Simulation summary

Within non-SCC DFTB (tight binding), coesite (silicon dioxide) (C2/c, no. 15) (under biaxial strain of -3% in the (001) plane) is found to have a minimum optical phonon frequency ω_min at the Γ point (imaginary modes negative) of 84.98 1/cm.
Within DFT (PBE), Al4 As3 Sb1 (R3m, no. 160) (under 2 GPa) is found to have a minimum optical phonon frequency ω_min at the Γ point (imaginary modes negative) of 46.60 1/cm.
Cu2InGaO4 (copper indium gallium oxide) (P-3m1, no. 164) (+1.5% strain along [0001], no Poisson relaxation) was studied in MACE-MPA-0+D3(BJ) (machine-learned potential), where its minimum optical phonon frequency ω_min at the Γ point (imaginary modes negative) equals 46.44 1/cm.
alpha-GeTe (R3m) (+1.5% biaxial strain in the (0001) plane, other dimensions held) was studied in PET-OMat-S (machine-learned potential), where its minimum optical phonon frequency ω_min at the Γ point (imaginary modes negative) equals 94.33 1/cm.
Al5 B1 P6 (Cm, no. 8) was studied in PET-OMAD-S (machine-learned potential), where its minimum optical phonon frequency ω_min at the Γ point (imaginary modes negative) equals 96.82 1/cm.
Within DFT (PBEsol), HfVN2 (hafnium vanadium nitride) (P-6m2, no. 187) is found to have a minimum optical phonon frequency ω_min at the Γ point (imaginary modes negative) of 156.2 1/cm.
Within PET-OMat-S (machine-learned potential), rock-salt ZrN (Fm-3m) (+3% uniaxial strain along [111], other dimensions held) is found to have a minimum optical phonon frequency ω_min at the Γ point (imaginary modes negative) of 433.2 1/cm.
the Ti-Ta-Ru compound TiTaRu2 (P4/mmm, no. 123) (+2% strain along [001], no Poisson relaxation) was studied in PET-OMat-S (machine-learned potential), where its minimum optical phonon frequency ω_min at the Γ point (imaginary modes negative) equals 119.3 1/cm.
Mg3PCl3 (Pm-3m) was studied in PET-OMat-S (machine-learned potential), where its minimum optical phonon frequency ω_min at the Γ point (imaginary modes negative) equals 86.84 1/cm.
InAuSb2 (indium gold antimonide) (R3m, no. 160) was studied in PET-MAD-S 1.6 (machine-learned potential), where its minimum optical phonon frequency ω_min at the Γ point (imaginary modes negative) equals 32.21 1/cm.
Al2 Cd1 O6 Si1 (P-6m2, no. 187) was studied in SevenNet-l3i5 (machine-learned potential) (remark: doubtful: it relaxed to a cell whose proportions differ from the given one's by over 8%), where its minimum optical phonon frequency ω_min at the Γ point (imaginary modes negative) equals -295.1 1/cm.
Within r2SCAN meta-GGA, orthorhombic dicalcium silicide (Pnma, no. 62) is found to have a minimum optical phonon frequency ω_min at the Γ point (imaginary modes negative) of 93.31 1/cm.
Within PBE+D3(BJ), Bi1 Sb1 Se2 Te1 (R3m, no. 160) is found to have a minimum optical phonon frequency ω_min at the Γ point (imaginary modes negative) of 50.09 1/cm.
CdCoO2 (cadmium cobalt oxide) (P-4m2, no. 115) was studied in DFT (PBEsol) (remark: not the ground state), where its minimum optical phonon frequency ω_min at the Γ point (imaginary modes negative) equals 89.93 1/cm.
CdGa2O4 (cadmium gallate) (I-4, no. 82) was studied in r2SCAN meta-GGA, where its minimum optical phonon frequency ω_min at the Γ point (imaginary modes negative) equals 105.6 1/cm.
body-centered tetragonal zinc(II) oxide (ε_[100] = -2.25%, uniaxial) was studied in vdW-DF2, where its minimum optical phonon frequency ω_min at the Γ point (imaginary modes negative) equals 47.06 1/cm.